DFT results

* Hf substituting for one Sc atom at a depth of 0.2 Å in Al/Sc-terminated Al3Sc(111): rev-vdW-DF2 Δz of Hf from the topmost clean-surface atoms (positive outward) -0.35 Å, Δr(Hf) relative to the lattice site 0.11 Å, nearest Hf–Al separation 2.78 Å, AIM atomic charge q_Hf 0.68 e, largest host-lattice atomic displacement u_max 0.03 Å
* the fcc Ir(111) / 7 atomic planes of N-terminated WC-type TaN(0001) / fcc Ir(111) junction, listed from the bottom up, matched at 16:13:16 surface cells, strained by up to 1.8%, each crystal's close-packed rows turned from the last one's by 14° then 14°, the two leads twinned: LAK + Landauer transport (remark: the same calculation in r2SCAN missed its lab check on sharp joins of pure metals; an idealized interface) RA 13.3 fΩ m², mean electron reflection probability 96.1 %, Landauer conductance per unit area 0.07243 ×10¹⁵ S/m²
* monoclinic HfO2 [P2_1/c, No. 14], S atom occupying an O lattice site (S_{O}), charge +2, on the O site with 3 Hf at 2.04 to 2.14 Å, atom: Hf with 6 O at 2.02 to 2.27 Å and 1 S at 2.49 Å, 2.3 Å from the defect: HSE06 ΔSCF on r2SCAN geometries (remark: such values missed their lab check, which had only other elements; the frozen core may make Hf's shifts 10 to 20% too large) Hf 4f binding energy shift with respect to the pristine bulk 0.44 eV
* Se1 Zn1, Be atom occupying a Zn lattice site (Be_{Zn}), charge state 0, 1×10²⁰ defects per cm³: r2SCAN + T-matrix and Boltzmann transport (remark: this method missed its lab check; a lower structure may have been missed; this charge state may not be the stable one) mean inverse phonon lifetime at 0.5 THz from defect-induced force-constant changes alone 0.0098 ns⁻¹, mean inverse phonon lifetime at 1 THz from defect-induced force-constant changes alone 0.25 ns⁻¹, mean inverse phonon lifetime at 1.5 THz from defect-induced force-constant changes alone 2.3 ns⁻¹, mean inverse phonon lifetime at 2 THz from defect-induced force-constant changes alone 14 ns⁻¹, mean inverse phonon lifetime at 3 THz from defect-induced force-constant changes alone 41 ns⁻¹
* Si(110) surface with all other surface sites capped by H, reaction SiH3Cl(g) → SiH2Cl* + H* (dissociative adsorption) at two top atoms that surface each other across a trough (bare Si and bare Si), 1.25 nm² supercell: rev-vdW-DF2//r2SCAN+rVV10 (remark: not checked against measurements) ΔE_ads before reaction (negative if bound) -0.25 eV, reaction energy ΔE, separated reactants → product -2.41 eV
* model 3 of the SiO2/Si(001) interface, Si atom (bonded to 1 H at 1.50 Å and 4 O at 1.68 to 1.76 Å; bonded to the added H; 3.2 Å into the amorphous SiO2 from the interface) at interstitial H (charge -1; 4.5 Å into the amorphous SiO2 from the interface) in a stack: PBEsol ΔSCF on HSE06 geometries (remark: atoms' shifts narrowly missed their lab check; one small model of the interface; the frozen core made Si's shifts 12% too large in test molecules) defect-induced shift in the Si 2p binding energy of the same atom -2.01 eV, Si 2p ΔBE, initial-state part (with defect minus without, same atom) -1.77 eV, final-state contribution to the Si 2p core-level shift relative to the same atom without the defect -0.24 eV
* beta-Si3N4, Mg–C complex (Mg_{Si}–C_{Si}), charge -1, C1 symmetry, local vibrational mode: the 2nd highest of 3 found about its light atoms: PBEsol at r2SCAN's lattice (remark: further local modes may be missing) harmonic vibrational frequency 1215 1/cm
* non-crystalline In–Ga–Zn oxide with [In]:[Ga]:[Zn] = 1:3:2, O atom (bonded to 2 In and 2 Ga; 3.36 Å from the defect) at an O vacancy holding one H (charge -1; as H on metal; the missing O was bonded to 2 In, 1 Ga and 1 Zn; nearest metals In at 2.0 Å, In at 2.2 Å, Ga at 2.2 Å, Zn at 2.3 Å and Ga at 3.5 Å): DFT (r2SCAN) (remark: such values missed their lab check; a learned potential made the glass; metals trap two of the electrons, and in HSE06 such forms are almost never as stable as charge +1) ¹⁷O quadrupole coupling C_Q (eQV_zz/h) 2.76 MHz, quadrupolar asymmetry 0.15